Computed values

According to HSE06 ΔSCF on r²SCAN geometries, the nearest metal to an H on metal at interstitial H (charge -1) in InGaZnO4 with an amorphous structure (remark: not checked against measurements; a learned potential made the glass; some sites aren't minima in HSE06; some sites include a lasting rearrangement of the glass; most sites probably have a lower form) has a 1σ of the Ga 2p CLS (N = 18 sites with Ga as that atom) of 0.26 eV.